First-principles data

Sr6Ga5N (space group R-3c) by r2SCAN -> states at the Fermi level per eV per atom of its element (Sr 4d) 0.61, states at the Fermi level per eV per atom of its element (Ga 4s) 0.015, states at the Fermi level per eV per atom of its element (Ga 4p) 0.56, states at the Fermi level per eV per atom of its element (N 2p) 0.075
Ti4InBiN2 (space group P-6m2) by r2SCAN -> states at the Fermi level per eV per atom of its element (Ti 3d) 0.97, states at the Fermi level per eV per atom of its element (In 5s) 0.060, states at the Fermi level per eV per atom of its element (In 5p) 0.25, states at the Fermi level per eV per atom of its element (Bi 6s) 0.018, states at the Fermi level per eV per atom of its element (Bi 6p) 0.39, states at the Fermi level per eV per atom of its element (N 2p) 0.064